First-principles data

| formula | space group | system | functional | remark | formation enthalpy [eV atom⁻¹] | experiment |
|---|---|---|---|---|---|---|
| Y3CuO6 | P-1 | - | DFT (LDA) | doubtful: it includes the strain energy of another functional's geometry | -3.17 | - |
| Sc4FePd2Zn | R-3m, No. 166 | - | DFT (LDA) | doubtful: it includes the strain energy of another functional's geometry | -0.58 | - |
| W2Mo2S5Te3 | P3m1 | - | r2SCAN+D3(BJ) | - | -0.65 | - |
| NaLaPb2O6 | P4/mmm, No. 123 | - | revTPSS | doubtful: it includes the strain energy of another functional's geometry | -1.53 | - |
| Ba2MnNbO6 | Fm-3m, No. 225 | magnetic ordering: ferromagnetic | DFT-r2SCAN | - | -2.99 | - |
| CdHg4Se2Te3 | C2/m | - | PET-MAD-S 1.6 (machine-learned potential) | - | -0.17 | - |
| InSnSb | F-43m, No. 216 | - | PET-OMAD-S (machine-learned potential) | - | 0.16 | - |
| CH2P4 | P1, No. 1 | - | GAM | doubtful: it includes the strain energy of another functional's geometry | 0.18 | - |
| Sr6MoW3O18 | R3, No. 146 | - | MS0 | doubtful: it includes the strain energy of another functional's geometry | -2.73 | - |
| Sb2Te3 | I41md, No. 109 | - | DFT-PBEsol | - | 0.11 | Sb2Te3 (rhombohedral, R-3m): formation enthalpy = -56.5 kJ/mol (298 K) |
| Pb2CdSnS4 | P4mm | - | DFT (LDA) | doubtful: it includes the strain energy of another functional's geometry | -0.53 | - |
| TaGeAs | P4/nmm, No. 129 | - | DFT (LDA) | doubtful: it includes the strain energy of another functional's geometry | -0.40 | - |
| ZrSeTe | I212121, No. 24 | - | DFT-HSE06 | - | -0.94 | - |
| Al3Cu4 | I4/mmm, No. 139 | - | MS-B86bl | - | -0.20 | - |
| NbMoAuAl5 | Pmm2, No. 25 | - | DFT-r2SCAN | - | -0.40 | - |
| FeSb2O6 | P-31m | P-31m order with 33% unlike pairs | DFT-PBEsol | doubtful | -1.35 | - |
| CuIn6Sb2 | P-62m, No. 189 | - | DFT-PBEsol | - | 0.03 | - |
| Na3RbK2Bi2 | P3m1, No. 156 | - | DFT-PBEsol | - | -0.33 | - |
| Mn5Fe4Rh | P4/mmm, No. 123 | - | DFT-PBEsol | - | 0.07 | - |
| BaTa2O6 | C2/m, No. 12 | - | DFT-HSE06 | - | -3.10 | - |
| ZrCu6Al | P4/mmm | - | DFT-PBEsol | - | -0.06 | - |
| Ca2TiSnO6 | Fm-3m, No. 225 | - | SevenNet-0 (machine-learned potential) | - | -2.62 | - |
| ZnIrBr6 | R-3, No. 148 | - | vdW-DF-C09 | doubtful: it includes the strain energy of another functional's geometry | -0.75 | - |
| Hf4ZrSSe9 | P3m1, No. 156 | - | vdW-DF3-opt1 | - | -1.41 | - |
| Ti2Se3Te | P3m1 | - | r2SCAN+rVV10 | - | -1.06 | - |
| BaYLiSe3 | P21/m, No. 11 | - | LAK | doubtful: it includes the strain energy of another functional's geometry | -2.03 | - |
| Cd3MgS2Se2 | Cmmm, No. 65 | - | SCAN | doubtful: it includes the strain energy of another functional's geometry | -0.83 | - |
| Hf3NbO8 | Cmmm | - | DFT-r2SCAN | doubtful: a missing or small moment may come from starting with too little spin, or none | -3.41 | - |
| Lu3TlC | Pm-3m, No. 221 | - | PET-OMat-S (machine-learned potential) | - | -0.55 | - |
| V5MoRu4 | P4/mmm, No. 123 | - | MACE-MPA-0 (machine-learned potential) | - | -0.24 | - |
| Rh2Cd3 | P-3m1 | - | DFT-HSE06 | - | -0.14 | - |
| RuRh4Si5 | Cmmm, No. 65 | - | vdW-DF2 | doubtful: it includes the strain energy of another functional's geometry | -0.08 | - |